Calculations on the open ledge with line direction [11-2] on the (111)-oriented surface of cubic Cu in Fm-3m (unreconstructed, monatomic step, from vicinal (132), terrace width 5.0 Å) with RPBE on rescaled PBEsol geometries (remark: the same calculation in r2SCAN+rVV10 missed its lab check) yield a formation energy per step-edge period of 475 meV and an E_step per unit length of 105.4 meV/Å.
Calculations on the gas-phase protolysis Ir(acac)(CO)2 + HCOOH → Ir(HCOO)(CO)2 + Hacac (Hacac: acetylacetone (enol), acac: acetylacetonate) with ωB97X-D3(BJ) yield an Ir–O internuclear separation for the new bond in the first-listed product of 2.12 Å, an Ir–O Mayer bond order in the first product (new bond) of 0.88, a net atomic charge of Ir in the first product by Hirshfeld partitioning of 0.12 e, a H–O internuclear separation for the new bond in the second-listed product of 1.01 Å and a MBO of the newly formed H–O bond in product 2 of 0.86.
With HSE06, we obtain for a phosphorus substitutional on nitrogen (P_{N}) in β-N4Si3 (charge -1, spin 1/2, on the N site with 3 Si at a mean 1.74 Å, about C1 symmetry, nucleus: Si with 4 N at 1.71 to 1.73 Å, 4.77 Å from the atom with the most spin) (remark: this charge is never the stable one; the isotropic part lacks core polarization) a ²⁹Si isotropic hf coupling (Axx + Ayy + Azz)/3 of -72.1 MHz and a ²⁹Si anisotropic hyperfine parameter b (with A∥ = a + 2b) of -3.44 MHz.
Calculations on the gas-phase dissociative electron attachment e⁻ + CuCl(SMe2) → CuCl⁻ + Me2S with r2SCAN-D4//ωB97X-D3(BJ) (remark: not checked against measurements) yield a thermochemical reaction threshold ΔE(0 K) of 0.50 eV.
With r²SCAN, we obtain for rock-salt ScSe in Fm-3m (remark: the lattice has imaginary phonons at 295 K in one or more functionals) an a-axis length of 5.461 Å. Measurements on it find a = 5.398 Å (NaCl type, 298 K).
Calculations on the reaction B(CH3)3(g) → B(CH3)2* + CH3* (dissociative adsorption) at the two atoms of one dimer (bare Si and bare Si) on otherwise H-covered Si(001)-2×1 (2.36 nm² cell) with transition-state theory on HSE06-D3(BJ)//r2SCAN+rVV10 with a ωB97M-V cluster correction (remark: r2SCAN+rVV10 missed its lab check on barriers) yield a log10 of the barrier-crossing rate in s⁻¹ per vacant site from the gas phase at 400 °C and 1 Torr of 2.2, a log10 of the barrier-crossing rate in s⁻¹ per vacant site from the gas phase at 600 °C and 1 Torr of 1.7, a log10 of the barrier-crossing rate in s⁻¹ per vacant site from the gas phase at 800 °C and 1 Torr of 1.5 and a log10 of the barrier-crossing rate in s⁻¹ per vacant site from the gas phase at 1000 °C and 1 Torr of 1.3.
Calculations on gaseous Ru(CO)2(N2) (name: dicarbonyl(dinitrogen)ruthenium) with binary-encounter-Bethe (BEB) theory on Hartree-Fock orbitals with an ωB97M-V threshold (remark: not checked against measurements; Hartree-Fock's electronic state may differ from DFT's) yield an electron-impact total ionization cross section (TICS) at 8 eV of 0.150 Å², an electron-impact total ionization cross section (TICS) at 10 eV of 0.662 Å², an electron-impact total ionization cross section (TICS) at 12 eV of 1.53 Å², an electron-impact total ionization cross section (TICS) at 15 eV of 2.74 Å², an electron-impact total ionization cross section (TICS) at 20 eV of 4.87 Å² and an electron-impact total ionization cross section (TICS) at 30 eV of 8.92 Å².
Calculations on one tin atom on an unsupported 1H-phase WSe2 monolayer with one selenium vacancy on the upper side with HSE06+rVV10 on r2SCAN+rVV10 geometries (remark: the same calculation in r2SCAN+rVV10 missed its lab check) yield an E_ads at the most favorable site, referenced to the isolated atom, positive for binding of 3.55 eV, an ETS − E_free atom for penetration through the sheet of 2.84 eV, a most favorable site energy, adatom on the perfect sheet as reference of -2.57 eV and a transition-state energy for passing through the sheet, relative to an adatom on the pristine sheet of 3.82 eV.
With scalar-relativistic PBE0, we obtain for the V–Os pair (neutral atoms, isolated) (collision: head-on, energy: CM frame, electronic state: lowest found) (remark: not checked against measurements; lacks spin-orbit coupling, which matters here) a r_min at 1 eV of 1.559 Å, a r_min at 3 eV of 1.510 Å, a r_min at 10 eV of 1.399 Å, a r_min at 30 eV of 1.249 Å and a r_min at 100 eV of 1.042 Å.
With ωB97M-V without VV10//ωB97X-D3(BJ), we obtain for gaseous NO2 (name: nitrogen dioxide) a dipole moment of 0.37 D.
Calculations on a sodium substitutional on zinc (Na_{Zn}) in OZn with r²SCAN (remark: this charge state isn't settled) yield a shortest Na–O separation, defect charge 0 of 2.18 Å and an off-centre displacement of the Na atom at charge 0 of 0.03 Å.
Calculations on a carbon substitutional on oxygen (C_{O}) in monoclinic HfO2 in P21/c (at the O site with 4 Hf neighbors (average distance 2.20 Å), spin moment 1 μB in the -1 charge state and 0 μB in the -2 charge state) with r²SCAN (remark: one charge is never the lowest (negative U); such barriers missed their lab check, and real ones can be far lower) yield a classical electron trapping barrier from configuration-coordinate potential energy curves, defect charge -1 before capture of 0.54 eV and a Marcus electron-capture barrier, q = -1 of 0.54 eV.
Calculations on β-ZrSi in Cmcm with r2SCAN with spin–orbit coupling (remark: not checked against measurements) yield an areal ballistic conductance for transport normal to the (001) plane of 0.341 ×10¹⁵ S/m², an areal ballistic conductance for transport normal to the (100) plane of 0.300 ×10¹⁵ S/m², an areal ballistic conductance for transport normal to the (010) plane of 0.293 ×10¹⁵ S/m², an areal ballistic conductance for transport normal to the (110) plane of 0.306 ×10¹⁵ S/m², an areal ballistic conductance for transport normal to the (101) plane of 0.300 ×10¹⁵ S/m² and an areal ballistic conductance for transport normal to the (011) plane of 0.344 ×10¹⁵ S/m².
Calculations on the reaction Bi (adatom) + Sb (top layer) → Bi (top layer) + Sb (adatom) (an adatom's exchange into the top layer) on clean GaSb(110) (1.58 nm² cell) with transition-state theory on HSE06-D3(BJ)//r2SCAN+rVV10 (remark: not checked against measurements) yield a log10 of the rate constant in s⁻¹ at 400 °C of 5.5, a log10 of the rate constant in s⁻¹ at 550 °C of 6.8 and a log10 of the rate constant in s⁻¹ at 700 °C of 7.6.
With transition-state theory on ωB97M-V//r2SCAN+rVV10, we obtain for the reaction O-AlCl2* + H → O-AlCl* + HCl (ligand's removal by a hydrogen atom; following O-H* + AlCl3 → O-AlCl2* + HCl; the grafted Al is bonded to one O and one OH of the surface) on alpha-cristobalite SiO2 (101) surface, single silanol coverage 4.9 /nm² (1.63 nm² surface cell) (remark: not checked against measurements) a log10 r (r in s⁻¹ per free site), from the gas phase at 1 Torr and 100 °C of -12.5, a log10 r (r in s⁻¹ per free site), from the gas phase at 1 Torr and 200 °C of -8.7, a log10 r (r in s⁻¹ per free site), from the gas phase at 1 Torr and 300 °C of -6.3 and a log10 r (r in s⁻¹ per free site), from the gas phase at 1 Torr and 400 °C of -4.6.
With r²SCAN, we obtain for an extra Y atom in organosilicate glass (SiCOH) with two methyl groups to three Si (charge +1, Fermi level at mid-gap, mean over cells' lowest sites) (remark: not checked against measurements; the glass is a bond-switching model) an E_sol (ref. bulk Y) of -0.67 eV and an E_sol (ref. free Y atom) of -4.78 eV.
Calculations on the gas-phase dissociative ionization e⁻ + Hacac → CH3CCHC(O)CH3 + OH⁺ + 2 e⁻ (parent molecule: acetylacetone (enol)) with r2SCAN-D4//ωB97X-D3(BJ) yield a thermochemical reaction threshold ΔE(0 K) of 18.01 eV.
With transition-state theory on r2SCAN+rVV10, we obtain for the reaction nPrCOOH → C4H7O* + O* + H* (in which further bonds part too; nPrCOOH = butanoic acid) on pristine W(110) (A = 1.13 nm², P = 10 Pa) (remark: this method missed its lab check on sticking probabilities; the adsorbed molecule has a nearly broken bond; with estimated vibrations) an Arrhenius activation energy of the reaction from the adsorbed state at 250 °C of 0.47 eV, a log10 A (s⁻¹), reaction from the adsorbed state, 250 °C of 13.3 and a log10 of the first-order rate constant for reaction of the adsorbed species, in s⁻¹, at 250 °C of 8.8.
With HSE06 on r2SCAN geometries, we obtain for an O atom (bonded to 1 In and 2 Ga; 3.95 Å from the defect) at an O vacancy holding two H (charge 0; as two H on metals; the missing O was bonded to 2 In and 1 Ga; nearest metals In at 1.8 Å, Ga at 1.8 Å, In at 2.3 Å, Ga at 3.1 Å and Ga at 3.2 Å) in a-InGaZnO (In:Ga:Zn = 1:3:2) (remark: such values missed their lab check; a learned potential made the glass) a ¹⁷O quadrupole coupling constant (C_Q) of 5.39 MHz.
With ωB97M-V//ωB97X-D3(BJ), we obtain for gaseous W(OMe)⁻ (anion of: methoxotungsten) a multiplicity of the most stable spin state of 5.
Calculations on scission of surface-bound CH2C(O)CHCC(CC)CC into surface-bound CH2C(O)CHCC(C)CC and a carbon adatom on Ru(10-11) with r2SCAN+rVV10//rev-vdW-DF2 (remark: not checked against measurements) yield a reaction energy with each species adsorbed separately of -0.78 eV.
Calculations on monoclinic β-Ga2O3 (C2/m) with 8.33% of the Ga atoms replaced by Sn (3.2×10²¹ cm⁻³) (periodic neutral impurity centers of C1h symmetry, 6 O in the first coordination shell, pristine r2SCAN lattice vectors, non-SOC calculation) with LAK on r2SCAN geometries (remark: the same calculation in HSE06 missed its lab check) yield a Drude optical mass parallel to a for the undoped host bands rigidly filled with the same number of conduction electrons of 0.614 m_0, a b-axis optical mass m*_opt (undoped host, rigid bands, same electron concentration) of 0.578 m_0 and a m*_opt ⊥ ab (rigid-band model of the undoped host at the same electron density) of 0.570 m_0.
Calculations on a fluorine substitutional on oxygen (F_{O}) in rutile O2Ti in P42/mnm (charge 0, spin 1/2, about Cs symmetry, nucleus: Ti with 6 O at 1.88 to 2.01 Å, 2.84 Å from the atom with the most spin) with DD-PBE0 on HSE06 geometries (remark: not checked against measurements) yield a nuclear quadrupole coupling constant CQ of ⁴⁷Ti of 24.5 MHz.
With r2SCAN+rVV10, we obtain for α-PbO2-type TiO2 with 1 In for Ti and 1 Sb for Ti in 8 formula units (lowest arrangement found, stress-free, space group C2) (remark: not checked against measurements; the α-PbO2-type cell's phonons weren't tested) a smallest lattice constant of 4.602 Å, an intermediate lattice parameter of 4.962 Å, a length of the longest unit-cell vector of 5.572 Å, a Vf.u. of 31.80 Å³ and a maximum atomic offset with respect to the ideal structure of 0.22 Å.